Calculated properties

| compound | system | theory | result |
|---|---|---|---|
| 4H-silicon carbide | (V_C–F_C) defect complex, 4H polytype, charge 0, spin 1/2, on the quasi-cubic site of C and the quasi-cubic site of C, about C1 symmetry, nucleus: Si with 4 C at 1.88 to 1.92 Å, 3.11 Å from the atom with the most spin | DD-PBE0 on HSE06 geometries | local spin population from Voronoi analysis 0.014 electrons |
| Si (silicon) | (V_Si–Zn_Si) defect complex, charge -1, spin 1/2, about Cs symmetry, nucleus: Si with 4 Si at 2.35 to 2.36 Å, 3.98 Å from the atom with the most spin, mean of 2 alike | HSE06 | local spin population from Voronoi analysis 0.020 electrons; s-orbital spin population in the atom's PAW sphere 0.002 electrons; PAW-sphere p spin population of the atom 0.008 electrons; d-projected spin magnetization within the atom's PAW sphere 0.001 electrons |
| m-hafnia | (N_O–Al_Hf) defect complex, charge +3, spin 1/2, on the O site with 3 Hf at a mean 2.08 Å, about C1 symmetry, nucleus: Hf with 7 O at 2.02 to 2.38 Å, 3.36 Å from the atom with the most spin | DD-PBE0 on HSE06 geometries | local spin population from Voronoi analysis 0.004 electrons |
| β-silicon nitride | Tiᵢ center, charge +2, spin 1, about S6 symmetry, nucleus: Si with 4 N at 1.72 to 1.75 Å, 4.54 Å from the atom with the most spin, mean of 6 alike | DD-PBE0 on HSE06 geometries | local spin population from Voronoi analysis 0.001 electrons |